Simulation summary

r2SCAN ΔSCF gives the Au_Ga defect in InGaZnO4 (No. 10) (Ga and Zn ordered in rows, charge 0, atom: O with 2 Zn at 1.91 Å and 1 Ga at 1.92 Å, 2.5 Å from the defect) (remark: such values missed their lab check) an O 1s binding energy shift with respect to the corresponding site in the pristine bulk of -0.91 eV, a ΔEB(O 1s) relative to the perfect-crystal O site average of -0.83 eV, an O 1s BE shift due to initial-state effects, relative to the same lattice site in the pristine bulk of -0.72 eV and a final-state term of the O 1s CLS (referenced to the equivalent site in the defect-free bulk) of -0.19 eV.